Calculated properties

## monoclinic Ba2In3Mg (No. 8), at 0.5 GPa
r2SCAN meta-GGA results
remark: without LO-TO splitting
ω_max(Γ): 218 cm⁻¹